Calculations on CH2(ads) → CH(ads) + H(ads) on NiSi(111) with mixed Ni/Si termination with harmonic transition-state theory on rev-vdW-DF2 (remark: this method missed its lab check on barriers) yield a log10 of the forward rate constant in s⁻¹ at 200 °C of 1.1, a log10 of the forward rate constant in s⁻¹ at 300 °C of 3.2, a log10 of the forward rate constant in s⁻¹ at 400 °C of 4.7 and a log10 of the reverse rate coefficient in s⁻¹ per surface site at 300 °C, for unit coverages of the reacting species of 2.4.
Calculations on the cleavage reaction C2H2(a) → 2 CH(a) on the CHC-covered Rh(111) facet (3.0 CHC per square nanometre) (1.01 nm² cell) with harmonic transition-state theory on RPBE//rev-vdW-DF2 yield a log10 of the forward rate constant in s⁻¹ at 200 °C of 3.6, a log10 of the forward rate constant in s⁻¹ at 300 °C of 5.2, a log10 of the forward rate constant in s⁻¹ at 400 °C of 6.4 and a log10 of the reverse rate coefficient in s⁻¹ per surface site at 300 °C, for unit coverages of the reacting species of -0.3.